r2SCAN+rVV10 gives PdCs₂I₄Cl (space group Amm2) a crystal density of 4.71 g cm⁻³, a signed distance to the hull of all other phases (positive above) of 33 meV per atom, an E_coh per atom of 2.78 eV/atom and a DOS(E_F) of 0.14 per eV per atom.
GGA-PBE gives Y6RhTe2 (space group P-62m) a cell volume per atom of 27.0 Å³ per atom.